Calculated properties

When InAlO3 (Cm) is calculated with r2SCAN meta-GGA, the effective mass of electrons is 0.29 m_e. When AlPO4 (Pnma) is calculated with DFT (PBEsol), the effective mass of electrons is 0.46 m_e. We ran SCAN on TiAlPbLaO6 (P4_2/mmc, No. 131) (remark: doubtful) and found that its effective mass of electrons is 1.48 m_e. When B3N2P (Imm2) (+0.8% uniaxial strain along [100]) is calculated with r2SCAN meta-GGA, the effective mass of electrons is 0.33 m_e. When 2H-WSe2 (P63/mmc) is calculated with GFN1-xTB (tight binding), the effective mass of electrons is 0.56 m_e. We ran r2SCAN meta-GGA on GaAl3Se6 (R3, No. 146) and found that its effective mass of electrons is 0.11 m_e. When Sn5PbBa4O15 (P4/mmm, No. 123) is calculated with LAK, the effective mass of electrons is 0.24 m_e. We ran DFT-LDA on AlGaN2 (P3m1, No. 156) and found that its effective mass of electrons is 0.27 m_e. We ran DFT (PBEsol) on GaInSc2O6 (R3, No. 146) and found that its effective mass of electrons is 0.38 m_e. When GeSiO4 (Fmmm, No. 69) is calculated with r2SCAN meta-GGA, the effective mass of electrons is 0.54 m_e. We ran LAK on AlIn5As6 (Cm, No. 8) and found that its effective mass of electrons is 0.06 m_e. We ran GLLB-SC on Ga5InN6 (Cm, No. 8) ([001] axis strained uniaxially by +2%) and found that its effective mass of electrons is 0.15 m_e. We ran DFT (PBEsol) on HfAl2SrO6 (I-42m, No. 121) and found that its effective mass of electrons is 1.15 m_e. When Mo2Se3Te (Imm2, No. 44) is calculated with rev-vdW-DF2 (remark: doubtful), the effective mass of electrons is 0.55 m_e. When Sc2Al3BN6 (P3m1) is calculated with DFT (PBEsol), the effective mass of electrons is 0.68 m_e. We ran DFT (PBE) on ZrHf3O8 (Pmm2, No. 25) (+1.6% isotropic strain within the (100) plane) and found that its effective mass of electrons is 1.28 m_e. We ran r2SCAN meta-GGA on cubic lead titanate (Pm-3m, No. 221) (remark: doubtful) and found that its effective mass of electrons is 0.72 m_e. When melilite-type MgSr2Ge2O7 is calculated with r2SCAN meta-GGA, the effective mass of electrons is 0.42 m_e. We ran r2SCAN meta-GGA on Ge2SnC3 (P3m1) (remark: doubtful: the gap is so narrow that the bands may be inverted) and found that its effective mass of electrons is 0.36 m_e. When Zn5SSe3Te (Imm2, No. 44) is calculated with DFT (PBE), the effective mass of electrons is 0.10 m_e. When NbTaAg2O6 (C2/c, No. 15) is calculated with PW91, the effective mass of electrons is 0.81 m_e. When InSc3N4 (P-43m, No. 215) is calculated with DFT (PBE) (remark: doubtful: the differences between the cells may be largely numerical noise or rounding), the effective mass of electrons is 0.32 m_e. We ran rev-vdW-DF2 on bulk Janus 3R-MoSSe ([11-20] axis strained uniaxially by +2%) (remark: doubtful) and found that its effective mass of electrons is 0.69 m_e. We ran DFT (PBE) on GeSi7C8 (R3m, No. 160) and found that its effective mass of electrons is 0.49 m_e. We ran GLLB-SC on Li4SiGeO6 (Cm, No. 8) ([001] axis strained uniaxially by +1.2%) (remark: doubtful: the differences between the cells may be largely numerical noise or rounding) and found that its effective mass of electrons is 0.65 m_e. When Ti3N2O3 (Cm, No. 8) (-1% isotropic strain within the (010) plane) is calculated with DFT (PBE), the effective mass of electrons is 0.89 m_e. We ran optB88-vdW on monoclinic strontium zinc tungstate ([010] axis strained uniaxially by -1.5%) (remark: doubtful) and found that its effective mass of electrons is 2.03 m_e. We ran DFT (PBEsol) on Ti3GeO8 (Cm, No. 8) (-3% isotropic strain within the (100) plane) (remark: doubtful) and found that its effective mass of electrons is 0.95 m_e. We ran PBE+D3(BJ) on LuAP (P6_3/mmc, No. 194) and found that its effective mass of electrons is 0.37 m_e. We ran rVV10 on GeBiSb3Te7 (P3m1, No. 156) (remark: doubtful: the gap is so narrow that the bands may be inverted) and found that its effective mass of electrons is 0.10 m_e. When GaIn5As2P4 (P1, No. 1) ([010] axis strained uniaxially by -2%) is calculated with DFT (PBEsol), the effective mass of electrons is 0.04 m_e. When RbAlPBr (Cc) (+1% biaxial strain in the (100) plane) is calculated with r2SCAN meta-GGA, the effective mass of electrons is 0.31 m_e.